1. monoclinic ZnInGeAs₃ [Cm, #8], Ge antisite on the In site, at the defect's most favorable μ limit: r2SCAN+rVV10 with HSE06 band edges midgap formation energy 0.10 eV
2. hexagonal CeCu₂Zn₃ [P6/mmm, #191], (101̄1) slab, terminated by half a layer of Zn, with Cu beneath: r2SCAN site-projected magnetic moment of the outermost Ce atoms 1.00 μB
3. monoclinic calcium pyrotantalate (Ca₂Ta₂O₇) [C2/m, #12], N incorporated on the O sublattice, 2c lattice site at (0, 0, 0.5) in reduced coordinates: r2SCAN with HSE06 band edges (remark: further charges may be stable) unpaired-electron count n_unp at a net charge of +3 0.00, unpaired-electron count n_unp at a net charge of +2 1, unpaired-electron count n_unp at a net charge of 0 1, unpaired-electron count n_unp at a net charge of -1 0.00
4. tetragonal V₇Ge [I4/mmm, #139], (001) slab, terminated by 2 V, with 2 V and 2 V beneath: r2SCAN electron work function 3.60 eV
5. chalcopyrite BeSnP₂: r2SCAN with HSE06 band edges p-type Fermi-level pinning energy relative to the valence band maximum -0.10 eV, n-type pinning energy below the conduction band minimum -0.05 eV
6. orthorhombic Pr₂Ni₂Sn [Immm, #71], (011) slab, terminated by half a layer of Sn, with PrNi beneath: r2SCAN direction-averaged surface stress (tensile positive) 1.1 N/m
7. trirutile Cr₂TeO₆, (001) slab, CrO₂-terminated, with TeO₂ beneath: r2SCAN+U γ_surf 1.93 J/m2
8. beta-lutetium disilicate, Mg incorporated on the Lu sublattice: DD-RSH-CAM ZPL energy for electron capture by the 0 charge state 6.09 eV, relaxation energy for electron capture in charge state 0 1.74 eV, average phonon energy for electron capture in charge state 0 75 meV, lower-bound estimate of the Huang–Rhys parameter S for electron trapping in charge state 0 23.2, classical activation energy for non-radiative electron capture by a centre of charge 0 2.73 eV, PL peak position for radiative electron capture by the 0 charge state 4.35 eV